{"compound": "InAl₂NAs₂", "space_group": "P3m1, trigonal", "method": "DFT (PBEsol)", "VRH shear modulus G [GPa]": 37.63, "aggregate Young's modulus Y (VRH) [GPa]": 98.00, "elastic stiffness constant C11 [GPa]": 139.6, "elastic stiffness constant C12 [GPa]": 55.86, "elastic stiffness constant C13 [GPa]": 46.70, "elastic stiffness constant C33 [GPa]": 165.5}
{"compound": "Ba2Sn2S3O3", "space_group": "Fmmm", "method": "SevenNet-l3i5 (machine-learned potential)", "VRH shear modulus G [GPa]": 42.88, "aggregate Young's modulus Y (VRH) [GPa]": 108.5, "maximum phonon frequency at Γ (simulation cell) [1/cm]": 488.1, "isotropic Poisson ratio (VRH)": 0.265, "longitudinal sound speed in the polycrystalline material [km/s]": 4.996, "transverse acoustic velocity vT in polycrystalline form [km/s]": 2.825}